Computed values

| formula | space group | theory | result |
|---|---|---|---|
| NbSb2 (niobium diantimonide) | C2/m | DFT (r2SCAN) | Q_LSP (−ε′/ε″) at 633 nm 0.00; reflectance at 633 nm 49 %; T_vis (daylight, 10 nm thick film) 20 % |
| Sr3Au2Zn2P4 | P-3m1 | r2SCAN+rVV10 | Q_LSP (−ε′/ε″) at 633 nm 0.00; reflectance at 633 nm 37 %; T_vis (daylight, 10 nm thick film) 36 %; variation of reflectance R with polarisation at 633 nm 6 points |